Computed values

DFT-r2SCAN predicts that the (010) surface of Nd3SbSe2 (space group Immm) has a specific surface energy of 0.5 J m-2. DFT-r2SCAN predicts that intermetallic LaPdTl(10-10) surface (space group P-62m, #189) has a specific surface energy of 1.0 J m-2. r²SCAN+rVV10 gives intermetallic CaHg2(10-12) surface (space group P6/mmm, #191) a specific surface energy of 0.8 J m-2. DFT-r2SCAN gives a (001)-oriented surface of Sr2AlGe3 (strontium aluminum germanide) (space group Pnma, #62) a specific surface energy of 0.8 J m-2. DFT-r2SCAN predicts that intermetallic Fe3Ni4Ga(116) surface (space group I4/mmm, #139) has a specific surface energy of 2.1 J m-2. DFT-PBEsol gives intermetallic NdMg5Ni(130) surface (space group Cmcm, #63) (NSP calculation) a specific surface energy of 0.9 J m-2. DFT-r2SCAN gives the (110) surface of NaGaO2 (space group Pna21) a specific surface energy of 1.1 J m-2. r²SCAN+rVV10 predicts that a (103)-oriented surface of MgBeTe2 (magnesium beryllium telluride) (space group I-42d, #122) has a specific surface energy of 0.6 J m-2. DFT-r2SCAN predicts that the (10-1) surface of Zr9C4O2 (space group C2/m) has a specific surface energy of 1.6 J m-2. DFT-r2SCAN gives BiKP2S6(10-1) surface (space group P2_1, #4) a specific surface energy of 0.1 J m-2. r²SCAN+U+rVV10 predicts that a (112)-oriented surface of ZrMoO4 (zirconium molybdenum oxide) (space group I4_1/amd, #141) has a specific surface energy of 1.4 J m-2. DFT-r2SCAN gives a (10-11)-oriented surface of Au8Zn2Sb (gold zinc antimonide) (space group R-3c, #167) a specific surface energy of 0.7 J m-2.